formula, symmetry, case, theory, remark, result
monoclinic HfO2, P21/c, C on O's site next to S on O's site, HSE06, C_O–S_O(+4) may not be converged; a level of C_O–S_O may be missing, metastable transition level above valence band (+5/+4) 1.63 eV; metastable transition level below conduction band (+5/+4) 4.06 eV; metastable transition level above valence band (+4/+3) 2.86 eV; metastable transition level below conduction band (+4/+3) 2.83 eV
α-Al2O3, -, Ge_Al-N_O associate, HSE06, Ge_Al–N_O(+4) may not be converged, metastable transition level above valence band (+4/+3) 0.53 eV; metastable transition level below conduction band (+4/+3) 7.57 eV
monoclinic Ga2O3, -, Mg_Ga-S_O associate, HSE06, -, metastable transition level above valence band (+4/+3) 0.28 eV; metastable transition level below conduction band (+4/+3) 3.90 eV; metastable transition level above valence band (+3/+2) 2.62 eV; metastable transition level below conduction band (+3/+2) 1.56 eV; metastable transition level above valence band (+2/+1) 0.85 eV; metastable transition level below conduction band (+2/+1) 3.34 eV
monoclinic ZrO2, P2_1/c, Cl_O-Ge_Zr associate, HSE06, Cl_O–Ge_Zr(+5) may not be converged; the host may rearrange around Cl_O–Ge_Zr(+5), metastable transition level above valence band (+5/+4) 0.78 eV; metastable transition level below conduction band (+5/+4) 4.43 eV